Formula  Case  Functional  Remark  Shortest Co-O distance (center to ligand) [Å]  Longest Co-O distance (center to ligand) [Å]  O-Co-O angle [degrees]
gaseous CoO2  name: cobalt dioxide  ωB97X-D3(BJ)  a ground state's spin is unsure  1.624  1.770  180